According to r2SCAN + spin-orbit coupling, Al₈C₃N₄ (R-3m) (remark: The undoped crystal's own electrons and holes change the coefficient by 10 μV/K or more up to 10²¹ per cm³ at 300 K, up to 10²¹ at 600 K and up to 10²¹ at 900 K, and the second set's often at heavier doping and lower temperature too. Those values, of which some even have their sign reversed, hang on the overlap, and on giving electrons and holes the same relaxation time. r2SCAN can close a real gap. HSE06 gives these bands no gap) has a undoped Seebeck coefficient (c, 300 K) of 10 μV/K, a undoped Seebeck coefficient (c, 600 K) of 19 μV/K and a undoped Seebeck coefficient (c, 900 K) of 26 μV/K.
According to DFT-r2SCAN, PtSn2 on AlN(10-10) has an interface energy of 2.09 J/m².
According to DFT-r2SCAN, ScIrPtZn (Pmmm) has a field gradient Vzz (Ir) of 18.6 ×10²¹ V/m² and a field gradient's asymmetry (Ir) of 0.71.
At the r2SCAN + spin-orbit coupling level, Li₃FeN₂ (Ibam) shows an orbital moments (spins along [4 −3 0], Fe) of 0.018 μB and an orbital moments (spins along [1 0.34 0], Fe) of 0.018 μB.
At the r2SCAN+rVV10 level, the Cd(0001)/BeO(10−10) (wurtzite structure) interface shows a spacing of 2.98 Å.
At the HSE06 + spin-orbit coupling level, holes in anorthite (CaAl₂Si₂O₈) (P-1) (remark: The holes are so heavy that they may hop rather than move in bands, which the calculation assumes) shows a highest power factor over relaxation time (300 K) of 5.2 ×10¹⁰ W/(m K² s).
At the DFT-r2SCAN level, Ni₃Pd₃Pt (R-3) shows a field gradient's asymmetry (Ni) of 0.58 and a field gradient's asymmetry (Pd) of 0.42.
According to DFT-r2SCAN, Na₂ZnSi₂O₆ (Fdd2) has a rms displacement at 298 K (Na, a) of 0.113 Å, a rms displacement at 298 K (Na, b) of 0.105 Å, a rms displacement at 298 K (Na, c) of 0.144 Å, a rms displacement at 298 K (Zn, a) of 0.090 Å, a rms displacement at 298 K (Zn, b) of 0.084 Å and a rms displacement at 298 K (Zn, c) of 0.096 Å.